Simulation summary

According to DFT (r2SCAN), Al in Si(001) (strain +3.35%, Δμ_Sb = −0.39 eV) has a surface energy of 0.669 J/m², a clearing potential of -1.14 eV, a distance to a phase boundary of 0.69 eV and a segregation energy of -0.506 eV.